DFT results

Y8SbAs3Te4 (space group R-3m) was studied in r2SCAN+rVV10, where its width of hyperbolic range equals 0.10 eV and its mean interband ε2 from 800 to 2500 nm equals 5.3. Within r2SCAN, LaSc2Ge4 (space group Immm) is found to have a plasma frequency of 2.17 eV, a rms Fermi velocity of 3.19 ×10⁵ m/s, a resistivity times mean free path of 35.8 ×10⁻¹⁶ Ω m², a lowest plasma frequency of 1.79 eV, a highest plasma frequency of 2.65 eV and a resistivity times mean free path along best axis of 23.8 ×10⁻¹⁶ Ω m². Within r2SCAN, ScMo4 (space group I4/m) is found to have a reflectance (450 nm) of 57 %, a reflectance (550 nm) of 59 %, a reflectance (633 nm) of 61 % and a reflectance (650 nm) of 62 %. SrCaMn2O6 (space group Cmmm) was studied in r2SCAN+U, where its net magnetic moment equals 0.0 μB/atom. alpha-Na2PtO3 (space group C2/c) was studied in r2SCAN, where its hole mass (along b) equals 1.5 m_e, its hole mass (along a) equals 1.6 m_e and its hole mass (normal to the ab plane) equals 14 m_e. Li2InAsS4 (space group Imma) was studied in r2SCAN shifted to the HSE06 gap, where its refractive index at long wavelengths equals 2.98, its electronic permittivity equals 8.86, its refractive index at 589 nm equals 3.35, its birefringence at long wavelengths equals 0.136, its birefringence at 589 nm equals 0.235 and its onset of direct absorption at 1 per μm equals 2.66 eV. Ca2Pd3In (space group R-3m) was studied in r2SCAN, where its plasma frequency equals 4.38 eV, its rms Fermi velocity equals 5.83 ×10⁵ m/s, its resistivity times mean free path equals 15.8 ×10⁻¹⁶ Ω m², its lowest plasma frequency equals 3.88 eV, its highest plasma frequency equals 5.25 eV and its resistivity times mean free path along best axis equals 11.6 ×10⁻¹⁶ Ω m². CH10Cl3MnNO2 (space group P21/c) was studied in r2SCAN+U+rVV10, where its electron density of states mass equals 0.57 m_e, its effective density of conduction states at 300 K equals 1.1e+19 per cm³, its distance to the next conduction band of its spin equals 0.20 eV, its hole density of states mass equals 25 m_e, its effective density of valence states at 300 K equals 3.1e+21 per cm³ and its distance to the next valence band of its spin equals 0.00 eV. Within r2SCAN+U, Na3TiCl6 (space group P2_1/c) is found to have an other spins edge below the valence band top of 1.73 eV and an other spins edge above the conduction band bottom of 0.66 eV. Within r2SCAN, Ti10Si7 (space group P-31m) (remark: metallic, and in good metals electrons carry most of the heat) is found to have a bulk over shear modulus of 1.51, a longitudinal sound speed of 7.99 km/s, a transverse sound speed of 4.74 km/s, a mean sound speed of 5.25 km/s, a Debye temperature of 632 K and a minimum lattice thermal conductivity of 1.6 W/(m K). Cu2ZnO4 (space group P3m1) was studied in r2SCAN, where its states at the Fermi level per eV per atom of its element (Cu 3d) equals 0.36, its states at the Fermi level per eV per atom of its element (Zn 3d) equals 0.11 and its states at the Fermi level per eV per atom of its element (O 2p) equals 0.39. Within r2SCAN+rVV10, C16H16CuN2O5 (space group P-1) is found to have a gap slope with pressure of -5.3 meV/GPa, a calculated gap slope with log volume of 0.07 eV, a calculated least direct gap slope with log volume of 0.12 eV and a hydrostatic bulk modulus of 13.5 GPa. Hf4ZnSnN2 (space group P-6m2) was studied in r2SCAN, where its absorption of a small sphere in water (400 to 700 nm) equals 16 μm²/μm³ and its absorption of a small sphere in water (700 to 1350 nm) equals 4.6 μm²/μm³. Within r2SCAN, Sc6GeSi2Se3 (space group C2/m) is found to have a reflectance (450 nm) of 37 %, a reflectance (550 nm) of 40 %, a reflectance (633 nm) of 44 % and a reflectance (650 nm) of 45 %. Y2Pd4InSn (space group P-3m1) was studied in r2SCAN, where its states at the Fermi level per eV per atom of its element (Y 4d) equals 0.67, its states at the Fermi level per eV per atom of its element (Pd 4d) equals 0.19, its states at the Fermi level per eV per atom of its element (In 5s) equals 0.043, its states at the Fermi level per eV per atom of its element (In 5p) equals 0.94, its states at the Fermi level per eV per atom of its element (Sn 5s) equals 0.033 and its states at the Fermi level per eV per atom of its element (Sn 5p) equals 0.70. NiPtTeO6 (space group P4_2nm) was studied in r2SCAN+U, where its distance to the next valence band of its spin equals 0.00 eV. Within r2SCAN, Li4AlSbO6 (space group C2) is found to have a mean Bader charge (Li) of 0.90 e, a mean Bader charge (Al) of 2.58 e, a mean Bader charge (Sb) of 3.02 e and a mean Bader charge (O) of -1.53 e. Within r2SCAN, BaPd6In12 (space group R-3m) is found to have a mean Bader basin volume (Ba) of 30.7 Å³, a mean Bader basin volume (Pd) of 21.8 Å³ and a mean Bader basin volume (In) of 22.0 Å³. Zn5Ga6Al (space group C2/m) was studied in r2SCAN, where its unscreened plasma energy of free electrons equals 9.80 eV, its least unscreened plasma energy over polarisations equals 7.68 eV, its lowest plasmon equals 13.60 eV, its plasmonic quality −ε1/ε2 at 633 nm equals 0.64, its sunlight absorbed by an opaque piece equals 17 % and its daylight through a 10 nm film equals 8 %. Within r2SCAN, Zr2In3 (space group P4/m) is found to have a resistivity times mean free path along worst axis of 25.4 ×10⁻¹⁶ Ω m². Within r2SCAN+rVV10, FrCdAuS2 (space group Cmme) is found to have a field gradient Vzz (Fr) of 6.17 ×10²¹ V/m², a field gradient's asymmetry (Fr) of 0.17, a field gradient Vzz (Cd) of 5.37 ×10²¹ V/m², a field gradient's asymmetry (Cd) of 0.15, a field gradient Vzz (S) of 4.34 ×10²¹ V/m² and a field gradient's asymmetry (S) of 0.45. Mo3Ru (space group Pm-3n) was studied in r2SCAN, where its electrons per atom (filled shells, Mo 4d) equals 5.1, its band centre from the Fermi level (filled shells, Mo 4d) equals -2.93 eV, its electrons per atom (filled shells, Ru 4d) equals 7.1 and its band centre from the Fermi level (filled shells, Ru 4d) equals -3.21 eV. Sc2Pd (space group Fd-3m) was studied in r2SCAN (remark: metallic, and in good metals electrons carry most of the heat), where its bulk over shear modulus equals 2.83, its longitudinal sound speed equals 5.08 km/s, its transverse sound speed equals 2.49 km/s, its mean sound speed equals 2.80 km/s, its Debye temperature equals 306 K and its minimum lattice thermal conductivity equals 0.76 W/(m K). LaYPd4Sn2 (space group P-6m2) was studied in r2SCAN, where its field gradient Vzz (Sn) equals 14.2 ×10²¹ V/m² and its field gradient's asymmetry (Sn) equals 0.00.